Calculated properties

crystal; space group; theory; calculated bandgap [eV]
KU(BO3)2; R-3; HSE06; 3.85
Fr2TlInBr6; Fm-3m; HSE06; 2.29